Calculated properties

hexagonal MoSSe (P-6m2), neutral S on the Mo site (next to 6 Se), 24 atoms per supercell | DFT (LDA) (remark: doubtful) | total spin moment per cell: 0.449 μ_B | largest atomic spin magnetic moment: 0.123 μ_B